Calculated properties

## Sb₄SSeTe₄ [#6]
PET-OMAD-S+D3(BJ) (machine-learned potential) results
volume: 27.4 Å³ per atom

## ZrIn3 [I4/mmm], +2.4% biaxial strain in the (001) plane, other dimensions held
LDA results
remark: without LO-TO splitting
top optical phonon: 167 cm⁻¹

## In₃B₂P₂Sb₃ [#160]
PBEsol results
volume: 24.0 Å³ per atom

## SrNbO3 [I4/mcm]
HISS results
density of states within about 0.2 eV of the Fermi level: 0.230 states/eV per atom

## RuPtNi₂Ge₂ [#99]
HSE06 results
calculated band gap: 0.00 eV

## PtBiTe [#31], +0.8% [001] uniaxial strain
PBEsol results
calculated band gap: 0.00 eV
observed: unstrained PtBiTe (pyrite type): band gap 0 eV (a metal, no gap)

## ZnAlInTiO6 [R3]
PBEsol results
bulk modulus: 176 GPa

## Sn₃C [#44]
r2SCAN+SOC results
density of states within about 0.2 eV of the Fermi level: 0.204 states/eV per atom